Calculated properties

r2SCANh run on tetragonal ordered Na0.5Li0.5Cl in P4/mmm, #123 (remark: doubtful: it includes the strain energy of another functional's geometry) finished: energy of mixing from NaCl and LiCl in the Fm-3m structure = 35.06 meV/atom